First-principles data

When Li₂ZnSnTe₄ (I4̄2m) is calculated with HSE06 with independent particles, the electronic permittivity by independent particles on HSE06's bands is 6.75 and the absorption coefficient at 248 nm on HSE06's bands is 76.89 per μm.
We ran HSE06 with independent particles on SrMnBiF (P4/nmm) and found that its electronic permittivity by independent particles on HSE06's bands is 7.96 and its absorption coefficient at 193 nm on HSE06's bands is 131.53 per μm.
We ran HSE06 with independent particles on NaZn2InTe4 (I-42m) and found that its electronic permittivity by independent particles on HSE06's bands is 6.52 and its absorption coefficient at 248 nm on HSE06's bands is 86.49 per μm.
We ran HSE06 with independent particles on Ag₃BiMg₂O₆ (R3̄c) (wavelength: 589) and found that its electronic permittivity by independent particles on HSE06's bands is 4.68.
We ran HSE06 with independent particles on Gd4O4Se3 (Amm2) and found that its electronic permittivity by independent particles on HSE06's bands is 6.96 and its absorption coefficient at 193 nm on HSE06's bands is 67.21 per μm.
We ran HSE06 with independent particles on NdAg₃Te₃ (R3̄) and found that its electronic permittivity by independent particles on HSE06's bands is 9.14 and its absorption coefficient at 193 nm on HSE06's bands is 119.74 per μm.
When wurtzite-stannite copper zinc silicon selenide is calculated with HSE06 with independent particles, the electronic permittivity by independent particles on HSE06's bands is 6.71 and the absorption coefficient at 248 nm on HSE06's bands is 75.12 per μm.
When spinel mercury chromite is calculated with HSE06 with independent particles, the electronic permittivity by independent particles on HSE06's bands is 4.67 and the absorption coefficient at 193 nm on HSE06's bands is 54.01 per μm.